Computed values

Task: estimate the the study of a defect (r2SCAN+rVV10, against HSE06's band edges) result for interstitial H in Sn3As2Te2S4 (space group R-3m).
Answer: defect's formation energy in mid-gap, under the growth that favours it 1.04 eV

Q: What does the study of a defect (r2SCAN, against HSE06's band edges) give for the point defect Cu_{i} in LaYAl2O6 (space group Pmn2_1, #31)?
A: The defect's formation energy in mid-gap, under the growth that favours it is 5.50 eV and the mid-gap cost of interstitial Cu from its element is 5.50 eV.

Task: estimate the the study of a defect (r2SCAN+rVV10, against HSE06's band edges) result for the point defect H_{i} in B14As3P11 (space group P3m1, #156).
Answer: defect's formation energy in mid-gap, under the growth that favours it 2.89 eV

Q: What does the study of a defect (r2SCAN, against HSE06's band edges) give for the point defect H_{i} in Na2Cu2MgZnTe4 (space group Pm, #6)?
A: The defect's formation energy in mid-gap, under the growth that favours it is 1.03 eV.

Task: estimate the the study of a defect (r2SCAN, against HSE06's band edges, with one trapped carrier's self-interaction removed) result for the point defect P_{S} in ZnBe2SeS2 (space group Cmc2_1, #36).
Answer: defect's formation energy in mid-gap, under the growth that favours it 0.23 eV

Task: estimate the the study of a defect (r2SCAN, against HSE06's band edges) result for the point defect P_{S} in MgBe2S3 (space group Cmc2_1, #36).
Answer: defect's formation energy in mid-gap, under the growth that favours it 0.79 eV

Q: What does the study of a defect (r2SCAN, against HSE06's band edges) give for the point defect Ni_{Cu} in CsCuSnS3 (space group P4/mcc, #124)?
A: The defect's formation energy in mid-gap, under the growth that favours it is 0.77 eV.

Task: estimate the the study of a defect (r2SCAN+rVV10, against HSE06's band edges, with one trapped carrier's self-interaction removed) result for Na on Cd's site in Cs8Mg3Cd9Te4S12 (space group Pc).
Answer: defect's formation energy in mid-gap, under the growth that favours it 0.05 eV

Q: What does the study of a defect (r2SCAN+rVV10, against HSE06's band edges, with one trapped carrier's self-interaction removed) give for the point defect Li_{Mg} in Rb2LiCuMg2Te4 (space group C222, #21)?
A: The defect's formation energy in mid-gap, under the growth that favours it is -0.17 eV.

Q: What does the study of a defect (r2SCAN+rVV10, against HSE06's band edges) give for the point defect H_{i} in Li2Ca2Sn2Te5 (space group P-3m1, #164)?
A: The defect's formation energy in mid-gap, under the growth that favours it is 1.61 eV.

Task: estimate the the study of a defect (r2SCAN, against HSE06's band edges, with one trapped carrier's self-interaction removed) result for Rb on Sr's site in BaSr3Te2Se2 (space group R-3m).
Answer: defect's formation energy in mid-gap, under the growth that favours it 0.05 eV

Task: estimate the the study of a defect (r2SCAN, against HSE06's band edges) result for the point defect Cu_{i} in Ba2AlTaO6 (space group Fm-3m, #225).
Answer: defect's formation energy in mid-gap, under the growth that favours it 4.94 eV and mid-gap cost of interstitial Cu from its element 4.94 eV

Q: What does the study of a defect (r2SCAN, against HSE06's band edges, with one trapped carrier's self-interaction removed) give for the point defect Li_{i} in Lu6WO12 (space group R-3, #148)?
A: The defect's formation energy in mid-gap, under the growth that favours it is -0.34 eV and the mid-gap cost of interstitial Li from its element is -1.98 eV.

Task: estimate the the study of a defect (r2SCAN+rVV10, against HSE06's band edges) result for Sb on Te's site in chalcopyrite LiInTe2 (space group I-42d).
Answer: defect's formation energy in mid-gap, under the growth that favours it 1.01 eV

Task: estimate the the study of a defect (r2SCAN, against HSE06's band edges) result for the point defect H_{i} in NiGa32As32 (space group R3m, #160).
Answer: defect's formation energy in mid-gap, under the growth that favours it 1.36 eV

Q: What does the study of a defect (r2SCAN+rVV10, against HSE06's band edges) give for P on S's site in wurtzite CdS (space group P63mc)?
A: The defect's formation energy in mid-gap, under the growth that favours it is 1.16 eV.

Task: estimate the the study of a defect (r2SCAN+rVV10, against HSE06's band edges) result for the point defect Zn_{Ga} in GaC2H6TeCl (space group P1, #1).
Answer: defect's formation energy in mid-gap, under the growth that favours it 0.53 eV

Task: estimate the the study of a defect (r2SCAN, against HSE06's band edges, with one trapped carrier's self-interaction removed) result for the point defect Na_{i} in BeGa2SiN4 (space group I-4, #82).
Answer: defect's formation energy in mid-gap, under the growth that favours it 5.39 eV and mid-gap cost of interstitial Na from its element 5.25 eV

Task: estimate the the study of a defect (r2SCAN, against HSE06's band edges) result for the point defect Cu_{i} in thortveitite-type Y2Si2O7.
Answer: defect's formation energy in mid-gap, under the growth that favours it 2.52 eV and mid-gap cost of interstitial Cu from its element 2.52 eV

Task: estimate the the study of a defect (r2SCAN+rVV10, against HSE06's band edges) result for the point defect H_{i} in InAl2Sb3 (space group P-4m2, #115).
Answer: defect's formation energy in mid-gap, under the growth that favours it 1.55 eV

Task: estimate the the study of a defect (r2SCAN, against HSE06's band edges, with one trapped carrier's self-interaction removed) result for the point defect Ag_{i} in Ca2MgO3 (space group P-3m1, #164).
Answer: defect's formation energy in mid-gap, under the growth that favours it 5.44 eV and mid-gap cost of interstitial Ag from its element 5.44 eV

Task: estimate the the study of a defect (r2SCAN+rVV10, against HSE06's band edges) result for the point defect Ni_{Cu} in CuMg3AlTe5 (space group C222, #21).
Answer: defect's formation energy in mid-gap, under the growth that favours it 0.77 eV

Q: What does the study of a defect (r2SCAN+rVV10, against HSE06's band edges) give for the point defect S_{Cl} in Ag2PdCl4 (space group Cmce, #64)?
A: The defect's formation energy in mid-gap, under the growth that favours it is 1.13 eV.

Task: estimate the the study of a defect (r2SCAN, against HSE06's band edges) result for the point defect Au_{i} in BaBeO2 (space group R-3c, #167).
Answer: defect's formation energy in mid-gap, under the growth that favours it 2.42 eV and mid-gap cost of interstitial Au from its element 2.42 eV

Task: estimate the the study of a defect (r2SCAN+rVV10, against HSE06's band edges, with one trapped carrier's self-interaction removed) result for the point defect As_{Se} in CdBe3Se4 (space group I-42m, #121).
Answer: defect's formation energy in mid-gap, under the growth that favours it 0.42 eV

Task: estimate the the study of a defect (r2SCAN, against HSE06's band edges) result for the point defect P_{S} in wurtzite ZnS (space group P6_3mc, #186).
Answer: defect's formation energy in mid-gap, under the growth that favours it 0.58 eV

Task: estimate the the study of a defect (r2SCAN, against HSE06's band edges) result for the point defect H_{i} in B9C2N9 (space group R3m, #160).
Answer: defect's formation energy in mid-gap, under the growth that favours it 3.80 eV

Task: estimate the the study of a defect (r2SCAN+rVV10, against HSE06's band edges) result for the point defect C_{N} in HfZrN2IBr (space group P2_1/m, #11).
Answer: defect's formation energy in mid-gap, under the growth that favours it 1.87 eV

Q: What does the study of a defect (r2SCAN, against HSE06's band edges) give for the point defect Al_{Ti} in Ti3O3N2 (space group Cmcm, #63)?
A: The defect's formation energy in mid-gap, under the growth that favours it is 1.64 eV.

Task: estimate the the study of a defect (r2SCAN+rVV10, against HSE06's band edges) result for the point defect H_{i} in K3SbO (space group Cm, #8).
Answer: defect's formation energy in mid-gap, under the growth that favours it 0.86 eV

Task: estimate the the study of a defect (r2SCAN, against HSE06's band edges, with one trapped carrier's self-interaction removed) result for the point defect P_{S} in K2S3O6 (space group Pnma, #62).
Answer: defect's formation energy in mid-gap, under the growth that favours it 0.62 eV

Task: estimate the the study of a defect (r2SCAN, against HSE06's band edges) result for the point defect Si_{Ga} in ordered In0.5Ga0.5N (space group P-4m2, #115).
Answer: defect's formation energy in mid-gap, under the growth that favours it -0.74 eV